Computed values

When B on C's site next to interstitial H in 4H-SiC [P63mc] (in its lowest form at each charge) is calculated with HSE06 (remark: the pair may not be bound; not checked against measurements), the lowest principal value of the elastic dipole (positive if it expands the crystal) (charge -2, Fermi level at the valence band top) is 6.8 eV, the middle principal value of the elastic dipole (positive if it expands the crystal) (charge -2, Fermi level at the valence band top) is 9.2 eV and the highest principal value of the elastic dipole (positive if it expands the crystal) (charge -2, Fermi level at the valence band top) is 20.1 eV.
We ran r²SCAN+rVV10 on rescaled rev-vdW-DF2 geometries on one C atom in Mo(100) (substitutional site, top surface layer) (C does not stay on-site when relaxed) (remark: the same calculation in rev-vdW-DF2 missed its lab check on pure metals; metastable, as the impurity lies lower away from the site) and found that its substitution energy (C taken from gaseous CH4 minus 2 H2, Mo returned to solid Mo) is 1.04 eV and its segregation energy (from the like site 4.6 Å deep, negative if this site is favored) is -3.13 eV.
When the gas-phase ion-pair formation e⁻ + tfac → CH3C(O)CHCCF3⁺ (as loosely held pieces) + O⁻ + e⁻ (parent molecule: the neutral radical of the trifluoroacetylacetonato ligand) is calculated with ωB97M-V//ωB97X-D3(BJ) (remark: not checked against measurements), the thermochemical threshold energy at 0 K is 11.54 eV.
When the reaction CHCHCHC(CH)CHC* + O* → CCHCHC(CH)CHC* + OH* on the Rh(111) surface is calculated with optB88-vdW//rev-vdW-DF2 (remark: the same calculation in rev-vdW-DF2 missed its lab check), the activation barrier from the separately adsorbed reactants is 1.51 eV.
We ran r²SCAN on r²SCAN+rVV10 geometries on a C atom (in C6H6N; bonded to N and 2 C) of the adsorbed product of the step OH* + aniline → NHPh* + H2O on hydroxylated anatase TiO2(001), with 4.7 terminal OH per nm² (coverage 0.78 per nm²) (remark: the real surface's full reconstruction is left out; the product may have lower forms) and found that its Bader charge of C (ground state) is 0.44 e, its Bader charge of C (with the core hole, counting its charge) is -0.82 e and its adsorbate's gain of Bader electrons with the core hole (which overstates the charge transfer) is 0.23.
When an O atom (bonded to 3 Ga and 1 Zn; 3.01 Å from the defect) at an O vacancy holding one H (charge -1; as H on metal; the missing O was bonded to 1 Ga and 3 Zn; nearest metals Ga at 1.8 Å, Zn at 1.9 Å, Zn at 2.2 Å, Zn at 2.6 Å and Zn at 3.3 Å) in amorphous In-Ga-Zn oxide (In:Ga:Zn = 1:3:6) is calculated with r2SCAN (remark: such values missed their lab check; a learned potential made the glass; metals trap two of the electrons, and in HSE06 such forms are almost never as stable as charge +1), the quadrupole coupling C_Q of ¹⁷O is -2.30 MHz and the field-gradient asymmetry η is 0.38.
We ran CCSD(T)//PBE0-D3(BJ) on the gas-phase reaction Pt(CH3)2(CO)2 → Pt(CO)2 + C2H6 (remark: not checked against measurements) and found that its reaction enthalpy at 298 K is -6.8 kJ/mol.
When the gas-phase dissociative electron attachment e⁻ + InH → In + H⁻ is calculated with ωB97M-V//ωB97X-D3(BJ) (remark: not checked against measurements), the thermochemical threshold energy at 0 K is 1.72 eV.
When an isolated pair of neutral Li and Ca atoms (lowest electronic state found, relative to the separate atoms) is calculated with scalar-relativistic Hartree-Fock (remark: not checked against measurements), the interaction energy (0.07 Å apart) is 7776.5 eV, the interaction energy (0.1 Å apart) is 4628.3 eV, the interaction energy (0.125 Å apart) is 3273.5 eV, the interaction energy (0.15 Å apart) is 2439.5 eV, the interaction energy (0.2 Å apart) is 1499.3 eV and the interaction energy (0.25 Å apart) is 989.9 eV.
We ran r2SCAN on Au on Si's site next to N on Si's site in diamond cubic Si [Fd-3m] (charge +1, Cs symmetry, local vibrational mode: the highest of 2) and found that its harmonic wavenumber is 639 cm-1, its harmonic wavenumber (64-site cell, one k-point) is 634 cm-1 and its harmonic wavenumber (¹⁵N in place of ¹⁴N at the defect's N) is 623 cm-1.
We ran r²SCAN-D4//ωB97X-D3(BJ) on the gas-phase dissociative electron attachment e⁻ + FeBr(CO) → FeBr⁻ + CO (remark: not checked against measurements) and found that its thermochemical threshold energy at 0 K is 0.43 eV.
When a La-on-In substitution in ZnInGaO4 [R3m, No. 160] (Δμi = 0 for all elements, relative to the elemental phases) is calculated with r²SCAN with HSE06 band edges (remark: not checked against measurements), the formation energy with Fermi level in mid gap is -3.60 eV and the most stable charge with Fermi level in mid gap is 0.00 e.
We ran r2SCAN on an added Mo atom in a-SiCN:H (H content 39 at.%) (total charge 0, sample mean over the set of cells) (remark: the glass is a bond-switching model) and found that its Bader charge of Mo (at the start of migration) is 0.90 e, its net spin moment (at the start of migration) is 1 μB, its distance from Mo to its nearest atom (at the start of migration) is 1.80 Å and its strain energy of the glass (at the start of migration) is 6.26 eV.
We ran r2SCAN on an O atom (bonded to 3 Ga; 3.43 Å from the defect) at interstitial H (charge -1; as a hydroxyl; nearest metals Ga at 2.4 Å, Ga at 2.4 Å, Ga at 2.5 Å, Ga at 2.8 Å and Ga at 3.2 Å) in Ga2O3 (amorphous) (remark: not checked against measurements; a learned potential made the glass; metals trap two of the electrons, and in HSE06 such forms are almost never as stable as charge +1; includes a lasting rearrangement of the glass; without the cell's charged background, about 0.2 eV higher per unit of positive charge; with the core hole its sign may differ) and found that its initial-state O 1s binding-energy shift (relative to its element's mean in the defect-free film) is -0.72 eV and its initial-state O 1s binding-energy shift (relative to the same atom without the defect) is -0.09 eV.
We ran DLPNO-CCSD(T)/CBS//B3LYP-D4 plus ωB97M-V/SMD solvation with no outer waters and a literature proton hydration energy on the aqueous-phase deprotonation step [As(H2PO4)(OH)2] → [As(HPO4)(OH)2]⁻ + H⁺ (ligand, in any protonation state: phosphate) (remark: the same calculation in ωB97M-V/SMD missed its lab check; the method's mean absolute error on like measurements is 4.4 log units) and found that its pKa at 25 °C is 2.4.
We ran r²SCAN+rVV10 on the etch reaction LaF3(s) + pyridine(g) → LaF3(py)(g) (py = pyridine) of periodic bulk crystal of LaF3 [P-3c1] and found that its overall reaction energy per atom removed is 3.51 eV.